Q: What does r²SCAN give for Mn_Si at the (113) twin boundary in C54 TiSi2 (Si replaced by the solute 1.8 Å from the plane of the boundary, one solute every 0.72 nm², axes a, b, c in order of increasing length) (remark: not checked against measurements)?
A: The solute binding energy relative to a substitutional site in bulk TiSi2, negative if bound is -0.74 eV.

Q: What does HISS give for the Li_Zn–Li_Zn pair in monoclinic Ga1 In1 O4 Zn1 (P2/m, No. 10) (ordered-cation model, N↑ − N↓ equivalent to 1 μB at q = -1 and 0 μB at q = -2) (remark: the pair isn't bound at some charges; such values missed their lab check)?
A: The vertical emission energy for radiative electron capture at charge state -1 is 0.44 eV, the vertical photoionisation energy for electron release from charge state -2 is 3.86 eV, the vertical emission energy for radiative capture of a hole by the defect in charge state -2 is 0.18 eV and the vertical photoionization energy for hole emission from charge state -1 is 3.61 eV.

Task: estimate the r²SCAN result for a Zn atom (bonded to 5 O at 1.99 to 2.09 Å) in amorphous Ga-Zn oxide (Ga:Zn = 5:1) (defect-free, quenched sample 6) (remark: such values missed their lab check; a learned potential made the glass).
Answer: QCC C_Q for Zn-67 17.0 MHz and asymmetry ηQ of the quadrupole coupling tensor 0.25

Task: estimate the rev-vdW-DF2 result for dissociation of adsorbed H2 into 2 adsorbed H on Mo(321) precovered with 1.8 ethylbenzene per nm² (1.67 nm² cell, PhEt: ethylbenzene) (remark: this method missed its lab check on clean surfaces' barriers; it may split as it lands).
Answer: Ea from the adsorbed reactant 0.00 eV

Q: What does r2SCAN+rVV10 give for the etch reaction GaF3(s) + 2 Hdmae(g) → GaF(dmae)2(g) + 2 HF(g) (dmae = 2-dimethylaminoethoxide) of bulk GaF3 (R-3c)?
A: The overall energy of reaction per atom etched is 1.47 eV.

Task: estimate the r2SCAN+rVV10 result for the etch step (*Si)2(*SiCl)SiCl + HCl(g) → (*Si)(*SiCl)SiCl2 + *SiH (HCl breaking the Si-Si back bond; doped with P; P in place of a subsurface Si, two bonds from the site) on Si(100)-2×1 with the dangling bond of every dimer atom saturated by one Cl (cell area 1.18 nm²) (remark: not checked against measurements; a state is metallic, and so sensitive to the k-mesh).
Answer: energy change on adsorption of the intact reactant (negative if bound) -0.13 eV and net energy change from non-interacting reactants to product at the preferred site among those tested 0.07 eV

Task: estimate the LAK on r2SCAN geometries result for a Ga atom (bonded to 4 O; 3.06 Å from the defect) at an O vacancy (charge +2; the missing O was bonded to 3 Ga; nearest metals Ga at 1.8 Å, Ga at 2.5 Å, Ga at 2.5 Å, Ga at 2.5 Å and Ga at 3.1 Å) in amorphous Ga2O3 (remark: such values missed their lab check; a learned potential made the glass; includes a lasting rearrangement of the glass).
Answer: ⁷¹Ga quadrupole coupling C_Q (eQV_zz/h) 24.7 MHz

Task: estimate the r²SCAN result for an O atom (bonded to 2 Ga and 1 Zn; 2.80 Å from the defect) at interstitial H (charge -1; as H on metal; nearest metals Ga at 1.6 Å, Zn at 2.9 Å, Zn at 3.1 Å, Ga at 3.2 Å and Zn at 3.4 Å) in amorphous ternary oxide containing gallium and zinc in a mole ratio of 1 to 2 (remark: such values missed their lab check; a learned potential made the glass; usually not the lowest form at this charge).
Answer: ¹⁷O C_Q 4.77 MHz and asymmetry ηQ of the quadrupole coupling tensor 0.20

Task: estimate the B3LYP-D4/C-PCM result for the first transition state in the aqueous oxidation of the Si-H bond of SiH2(SiH3)-H (a cluster model of silicon) by H2O2 with NH3 (3 further explicit waters, etchant at 1 mol/L, its parts already together, multistep oxidation; at this point: Si-O forms).
Answer: r(Si–H_leaving) 1.492 Å, modulus of the imaginary frequency ωi 60 1/cm, forming Si–O bond distance 2.159 Å and angle between the forming bond and the leaving-group bond 77 deg

Task: estimate the harmonic transition-state theory on rev-vdW-DF2 result for the reaction Co(acac)2* → Co(acac)* + acac* on Si-terminated CoSi2(111) precovered with 5.4 Cl per nm² (1.49 nm² cell, acac: acetylacetonate) (remark: this method missed its lab check on clean surfaces' barriers; a lower path may have been missed; DFT didn't follow the whole path; may be too fast, as any rise to the separated fragments isn't counted).
Answer: decadic logarithm of the forward rate coefficient in s⁻¹ at 200 °C 10.1, decadic logarithm of the forward rate coefficient in s⁻¹ at 300 °C 10.7, decadic logarithm of the forward rate coefficient in s⁻¹ at 400 °C 11.2 and log10(reaction probability per collision from the gas) at 300 °C, site blocking by the layer ignored 0.0

Q: What does HSE give for the Sn_Hf–Al_Hf pair in monoclinic HfO2 (P21/c, No. 14) (charge 0, spin 1/2, about C1 symmetry, nucleus: Hf with 7 O at 2.03 to 2.28 Å, 2.28 Å from the atom with the most spin) (remark: a lower, rearranged state exists)?
A: The site spin magnetisation (Voronoi-cell integration) is -0.010 electrons, the p-orbital spin population in the atom's PAW sphere is -0.001 electrons and the d contribution to the site's PAW-sphere spin magnetisation is -0.009 electrons.

Q: What does r2SCAN + T-matrix and Boltzmann transport give for Cl_P in zinc-blende InP (zero net charge, vacancy-interstitial-type complex with chlorine off-center, concentration 1x10^20 cm^-3) (remark: this method missed its lab check; rough, as an atom is too loosely held to be harmonic)?
A: The average defect scattering rate of 0.5 THz phonons from the force-constant difference alone is 0.81 ns⁻¹, the average defect scattering rate of 1 THz phonons from the force-constant difference alone is 51 ns⁻¹, the average defect scattering rate of 1.5 THz phonons from the force-constant difference alone is 130 ns⁻¹, the average defect scattering rate of 2 THz phonons from the force-constant difference alone is 72 ns⁻¹ and the average defect scattering rate of 3 THz phonons from the force-constant difference alone is 66 ns⁻¹.

Q: What does rev-vdW-DF2 give for the reaction SiHI3* → SiHI2* + I* on Ni-terminated δ-Ni2Si(100) (axes b < a < c) precovered with 2.9 PF3 per nm² (1.05 nm² cell) (remark: the layer rearranges into a higher form than its reference, and a lower one may exist)?
A: The transition-state Si–I bond length for the bond being broken is 3.64 Å, the imaginary frequency of the transition state (magnitude, rigid slab) is 38 1/cm, the q_Bader(ads) at the TS is -0.04 e and the ΔE_ZPE‡ for the forward reaction is 0.00 eV.

Q: What does RPBE on rescaled PBEsol geometries give for adsorbed atomic P on the (0001) surface of hexagonal Ru (P63/mmc, No. 194) (A step (close-packed, square microfacet) of the unreconstructed stepped (01-19) surface, 10.5 Å mean terrace width, A/B steps alternating, 1 P every 8.1 Å along the step) (remark: the same calculation in r2SCAN+rVV10 missed its lab check)?
A: The energetic preference for the best step site over the best terrace site (positive for accumulation at steps) is 0.66 eV, the change in step formation energy per unit length when P moves from a terrace site to a step site is -81 meV/Å, the log₁₀(θ_step/θ_terrace) for the most favorable step and terrace sites in the dilute Boltzmann limit at 25 °C is 11.2, the log₁₀(θ_step/θ_terrace) for the most favorable step and terrace sites in the dilute Boltzmann limit at 200 °C is 7.1 and the log₁₀(θ_step/θ_terrace) for the most favorable step and terrace sites in the dilute Boltzmann limit at 400 °C is 5.0.

Q: What does DD-r2SCAN give for Ti_Sn in rutile SnO2 (spin magnetic moments of 1 and 0 μB in charge states +1 and 0, respectively)?
A: The generalized coordinate change ΔQ, charge states +1/0 is 3.17 amu^½ Å and the maximum atomic displacement between charge states +1 and 0 is 0.24 Å.

Q: What does LAK on r2SCAN geometries give for an In atom (bonded to 5 O; 3.30 Å from the defect) at interstitial H (charge +1; as a hydroxyl; nearest metals In at 2.8 Å, In at 2.9 Å, In at 2.9 Å, In at 3.0 Å and In at 3.0 Å) in amorphous InGaZnO_x (In/Ga/Zn molar ratio 10/1/1) (remark: such values missed their lab check, which had only other elements; a learned potential made the glass; includes a lasting rearrangement of the glass)?
A: The ¹¹⁵In nuclear quadrupole coupling constant (C_Q) is 211 MHz.

Task: estimate the r2SCAN ΔSCF on HSE06 geometries result for a Si atom (bonded to 4 O at 1.60 to 1.65 Å; 3.0 Å from the defect's centre; 1.0 Å into the amorphous SiO2 from the interface) at an O vacancy with 2 La in place of Hf and Zr beside it (charge 0; 0.8 Å into the orthorhombic Hf0.5Zr0.5O2 from the interface) in a stack of o-phase Hf0.5Zr0.5O2(100) on an amorphous SiO2 layer (remark: atoms' shifts narrowly missed their lab check; one small model of the interface; the alloy is an ordered stand-in; includes a wider rearrangement of the stack; atoms move off their sites; the frozen core made Si's shifts 12% too large in test molecules).
Answer: Si 2p core-level shift relative to the same atom in the defect-free structure 0.58 eV

Task: estimate the DD-r2SCAN result for a vanadium substitutional on Si complexed with a Sc substitutional on Si in 4H-SiC (P63mc, No. 186) (ground-state structure at each charge state q) (remark: not checked against measurements).
Answer: relaxation volume ΔV_rel of the +1 charge state, Fermi energy at the valence band edge 11.0 Å3, Ω_rel for q = +1 with EF at the conduction-band minimum 11.5 Å3, biaxial strain coefficient of the formation energy ((001) plane, tensile strain positive) in charge state +1, Fermi energy at the valence-band maximum -379 meV/%, lowest slope of formation energy vs. tensile strain among defect orientations, uniaxial stress along [100], charge +1, Fermi level at the valence band maximum -169 meV/% and maximum strain derivative of the defect formation energy over orientations, uniaxial tension along [100], charge state +1, Fermi level at the VBM -137 meV/%

Q: What does PBEsol on HSE06 geometries give for Ge on Ga's site next to Mn on Ga's site in wurtzite GaN (P63mc) (charge +1, spin 2, about C1 symmetry, nucleus: Ga with 4 N at 1.94 to 1.95 Å, 3.16 Å from the atom with the most spin)?
A: The e²qQ/h for ⁶⁹Ga is 2.85 MHz and the site spin magnetisation (Voronoi-cell integration) is 0.016 electrons.

Task: estimate the r2SCAN+rVV10 result for the band of the O-H stretch of OH bonded to two Al (one mode per cell) at the reacting site after the step O-H* + RuCp2 → O-Ru(C5H5)* + CpH on OH-terminated α-Al2O3(0001) with 15.3 bridging OH nm⁻² (1.4 nm² surface cell) (remark: the product may have lower forms).
Answer: ⟨d⟩ of the stretching bonds 0.961 Å and Cartesian harmonic force constant k coupling the two atoms along their bond 49.3 eV/Å²

Task: estimate the TASK on r2SCAN+rVV10 geometries result for the Mo(110)/w-Al0.67Sc0.33N(0001)/Mo(110) capacitor in short circuit (8 cation planes thick, ordered alloy with zigzag chains of the rarer cation, bcc Mo strained to fit the film, abrupt single-domain model, with 1/3 N removed and 1/3 O added for each outermost cation at its top interface) (remark: not checked against measurements).
Answer: average electron barrier of the two contacts, poled up minus poled down -0.33 eV

Task: estimate the r²SCAN result for tetragonal Sn (I41/amd, No. 141) (tI4 β-Sn-type structure, tension along [100] under uniaxial stress) (remark: this method missed its lab check; the functionals may not fail in the same way; the crystal gives way abruptly).
Answer: theoretical tensile strength, taken at the first true-stress peak 2.51 GPa

Task: estimate the harmonic transition-state theory on rev-vdW-DF2 result for the reaction MoI* → Mo* + I* on Si-terminated Mo3Si(110) precovered with 11.8 Si per nm² (1.35 nm² cell) (remark: this method missed its lab check on clean surfaces' barriers; the surface itself rearranges; the barrier may be too high, as the path starts above the reactants' lowest state).
Answer: decadic logarithm of the forward rate coefficient in s⁻¹ at 200 °C 5.5, decadic logarithm of the forward rate coefficient in s⁻¹ at 300 °C 6.7, decadic logarithm of the forward rate coefficient in s⁻¹ at 400 °C 7.5 and log10 kb (s⁻¹ per site, unit coverages) at 300 °C 9.6

Task: estimate the r2SCAN-D4/SMD//B3LYP-D4 result for the Si–O cleavage reaction Si(CH3)2(OH)–OSi(OH)3 + F⁻ + NH4⁺ in water (cluster model of low-k OSG) (associative mechanism, 3 additional explicit waters, preformed etchant complex at 1 mol/L) (remark: this method missed its lab check).
Answer: free energy of the pre-reaction complex with respect to the isolated reactants at 25 °C -4.7 kJ mol⁻¹, Gibbs energy of activation Δ‡G for TS1 measured from the isolated reactants (formation of the Si-F bond, 25 °C) 65.0 kJ mol⁻¹, free energy of the adduct intermediate relative to the isolated reactants at 25 °C 48.3 kJ mol⁻¹, ΔG‡ of the second TS (Si–O scission with H transfer, 25 °C) measured from the separated reactants 61.5 kJ mol⁻¹ and relative Gibbs energy of the post-reaction complex (25 °C, separated reactants as zero) 19.0 kJ mol⁻¹

Q: What does LAK on r2SCAN geometries give for an O atom (bonded to 3 In; 3.68 Å from the defect) at interstitial H (charge +1; as a hydroxyl; nearest metals Zn at 2.3 Å, In at 2.6 Å, In at 2.7 Å, In at 2.8 Å and In at 3.0 Å) in amorphous ternary oxide containing indium and zinc in a mole ratio of 2 to 1 (remark: such values missed their lab check; a learned potential made the glass)?
A: The ¹⁷O C_Q is 3.27 MHz.

Task: estimate the PBEsol on HSE06 geometries result for Co_Ga in zinc-blende GaAs (charge -1, spin 3/2, about Td symmetry, nucleus: Ga with 4 As at 2.43 to 2.46 Å, 3.98 Å from the atom with the most spin, mean of 12 alike) (remark: the isotropic part lacks core polarization).
Answer: isotropic hf interaction constant a of ⁶⁹Ga 13.8 MHz and dipolar hyperfine coupling T(⁶⁹Ga) (A∥ = A_iso + 2T) 1.05 MHz

Q: What does HSE06 ΔSCF give for a C atom (bonded to 1 C at 1.73 Å and 3 Si at 1.90 to 2.00 Å; bonded to the added C; 1.2 Å into the 4H-SiC from the interface) at C on Si's site (charge 0; 2.0 Å into the 4H-SiC from the interface) in a stack of SiO2 on 4H-SiC(1-100) (remark: atoms' shifts narrowly missed their lab check; one small model of the interface)?
A: The C 1s binding energy shift with respect to the average in the interior of defect-free 4H-SiC is 0.83 eV.

Task: estimate the LAK with a full core hole on r2SCAN geometries result for an O atom (neighbours Ga at 1.86 Å (which has 4 O), Ga at 1.86 Å (5 O), In at 2.25 Å (6 O)) in amorphous InGaZnO_x (In/Ga/Zn molar ratio 1/2/1) (defect-free, melt-quenched sample 7, broadened by 1 eV, energy scale aligned to the experimental peak of ZnO) (remark: not checked against measurements; a learned potential made the glass).
Answer: O K-edge absorption cross section at the 1st of 2 peaks 1.03 Mb and O K-edge XAS intensity at the top of peak 2 of 2 (as a cross section) 0.97 Mb

Task: estimate the r²SCAN result for Re at the Σ3 symmetric tilt boundary with (112) boundary plane and [1-10] tilt axis in fcc Cu (A = 0.63 nm² per solute) (remark: this method missed its lab check).
Answer: segregation energy at the preferred site with respect to the substitutional position in bulk Cu (negative = exothermic) -0.15 eV

Task: estimate the HSE06 on r2SCAN+rVV10 geometries result for wurtzite AlN with Ca on 16.7% of the cation sites and Hf on 16.7% of the cation sites ((0001) film at -1% biaxial strain, one quasi-random Al32Ca8Hf8N48 cell, lowest unconstrained path found for polarization reversal in 48 formula units).
Answer: computed energy band gap (at the transition state) 2.96 eV

Q: What does GGA-PBEsol give for diffusion of the pair of substitutional Al and a vacancy on Si sites along the (112)[1-10] symmetric tilt grain boundary in C11b WSi2 (remark: not checked against measurements)?
A: The defect segregation energy, E_seg, from the WSi2 bulk to the boundary (negative for attraction) is -1.76 eV.

Q: What does r2SCAN+rVV10 give for the band of the antisymmetric Si-O stretch of O bonded to two Si (one mode per cell) at the reacting site before the step Si-O-H* + HfCl4 → Si-O-HfCl3* + HCl (earlier: SiCl4 binds at O-H and loses Cl as HCl, then H2O replaces the grafted group's Cl with OH, releasing HCl (three times)) on α-cristobalite SiO2(101) slab bearing 4.9 single silanols (≡Si-OH) per square nanometer of surface (1.6 nm² surface cell)?
A: The ⟨d⟩ of the stretching bonds is 1.606 Å and the Cartesian harmonic force constant k coupling the two atoms along their bond is 27.7 eV/Å².